According to HSE06 on r²SCAN geometries, an O atom (bonded to 2 In and 1 Ga; 3.94 Å from the defect) at interstitial H (charge -1; as a hydroxyl; nearest metals Zn at 2.3 Å, In at 2.6 Å, In at 2.7 Å, In at 2.8 Å and Ga at 2.9 Å) in low-density a-InGaZnO<sub>4</sub> (ρ = 4.75 g/cm³) (remark: such values missed their lab check; a learned potential made the glass; metals trap two of the electrons, and in HSE06 such forms are almost never as stable as charge +1; includes a lasting rearrangement of the glass) has a C_Q(¹⁷O) of 4.49 MHz.